Computed values

Crystal	Space group	System	Functional	Remark	Result	measured
tetragonal SnHgK2Te4	I-42m	-	DFT (r2SCAN)	-	lattice contribution to the thermal conductivity along a at room temperature (Boltzmann transport, r2SCAN functional) 0.41 W/m-K; BTE-calculated b-direction phonon thermal conductivity κ_ph at room temperature in r2SCAN 0.41 W/m-K; lattice thermal conductivity κ_L in the c direction at room temperature from the phonon BTE with the r2SCAN functional 1.03 W/m-K; Λ at κ_cum/κ_L = 0.5 (r2SCAN phonon BTE, 300 K) 12.0 nm; direction-averaged phonon thermal conductivity of the isotopically pure crystal at room temperature from the Boltzmann transport equation with r2SCAN 0.62 W/m-K; fractional four-phonon contribution to the inverse lifetime of heat-carrying phonons at room temperature from Boltzmann transport theory at the r2SCAN level 13.0 %	-
orthorhombic ZnBaOTe	Cmcm	-	TASK	-	theoretical electronic band gap 2.8 eV	-
tetradymite-type Bi2Te2Se	R-3m	temperature: 600, bands: hse06, carriers: electrons, doping: 19	strained cells' levels (r2SCAN, without spin-orbit coupling)	-	deformation potential Ξ of the conduction band 4.6 eV	-
tetragonal Cu2YSi2	P4/nmm	(112) surface	DFT (r2SCAN)	-	E_vac − E_F 4.2 eV	-
hexagonal hafnium lead carbide	P6_3/mmc	-	r2SCAN+rVV10, from the Fermi surface	-	average plasma frequency 5.36 eV	-
cubic CdPd3H	Pm-3m	(100) surface	DFT (r2SCAN)	-	surface energy σ 1.3 J m-2	-
TlAgSe	Pnma	-	hybrid DFT (HSE06)	-	theoretical electronic band gap 1.1 eV	-
tetragonal ZnCu2SiTe4	I-4	-	r2SCAN+rVV10	without LO-TO splitting	highest optical phonon frequency at Γ 338 cm⁻¹	-
rhombohedral ZrLuN2	R-3m	-	the bands' velocities (r2SCAN, with PBEsol's spin-orbit correction)	-	bare plasma frequency from the r2SCAN functional, after any correction for spin-orbit effects 6.37 eV	-
monoclinic Sc3LaSe6	P2_1/m	-	DFT (r2SCAN)	-	volume per atom 24 A^3/atom	-
orthorhombic CuBa2GeSi2	Fmmm	-	DFT (r2SCAN)	-	formation energy from the elements -0.5 eV per atom	-
orthorhombic Hf2ThN4	Pnma	temperature: 300	Boltzmann equation in PET-MAD, on a structure that the potential relaxed and DFT didn't	-	off-diagonal share of the lattice thermal conductivity at room temperature in an MLIP-based BTE calculation 7.08 %; relative contribution of four-phonon processes to the scattering of heat-carrying modes at room temperature, from the Boltzmann transport equation with a machine-learned potential 4.6 %; κ-weighted median phonon MFP (MLIP, BTE, 300 K) 20.2 nm; κ_L along a at room temperature (MLIP, BTE) 4.87 W/m-K; lattice thermal conductivity κ_b at room temperature from BTE calculations with an ML potential 10.35 W/m-K; κ_L along c at room temperature (MLIP-BTE) 4.66 W/m-K	-
orthorhombic In2AuCa	Cmcm	-	the Boltzmann equation for a metal (r2SCAN, scaled by Ziman's formula, with PBEsol's spin-orbit correction)	-	Ziman resistivity ρ_e-ph at T = 77 K (r²SCAN plus SOC correction, if any) 3.53 micro-ohm cm	-
trigonal Bi2Mg2Yb	P-3m1	(11-22) surface	DFT (r2SCAN)	-	E_vac − E_F 4.5 eV	-
Ni5O6	C2/m	(10-1) surface	DFT (r2SCAN)	-	IP 5.3 eV	-
Y2MgS3	P-3m1	(10-11) surface	DFT (r2SCAN)	-	E_vac − E_F 3.2 eV	-
B3 beryllium telluride	-	-	DFT (r2SCAN)	-	ρ 4.99 g/cm³; formation energy with respect to competing phases -465 meV per atom; E_coh per atom 3.50 eV per atom	density = 5.09 g/cm³ (zincblende, calculated (X-ray) density), cohesive energy = 661 kJ/mol (heats of formation)
rhombohedral HgRh4Sc3	R-3m	(01-15) surface	DFT (r2SCAN)	-	E_vac − E_F 3.7 eV	-
cubic AlCoMn2	F-43m	-	DFT (r2SCAN)	-	formation energy from the elements -0.3 eV per atom	-
hexagonal Bi2ZnZr6	P-62m	-	r2SCAN+rVV10	-	bulk modulus K 111 GPa	-
AlSb	F-43m	-	hybrid DFT (HSE06)	-	theoretical minimum direct band gap 2.25 eV; ρ 4.20 g/cm³; formation energy with respect to competing phases -289 meV per atom	smallest direct gap = 2.22 eV (single crystal, 300 K, p-type, electroreflectance), density = 4.218 g/cm³ (sphalerite)
orthorhombic Zn2NiAc	Cmcm	-	DFT (r2SCAN)	-	rigidity modulus 29 GPa; Young's modulus of elasticity 78 GPa	-
orthorhombic Ni4Ca3Si4	Immm	-	DFT (r2SCAN)	-	volume per atom 17 A^3/atom	-
orthorhombic NbScSi	Pnma	(001) surface	DFT (r2SCAN)	-	surface energy σ 1.9 J m-2	-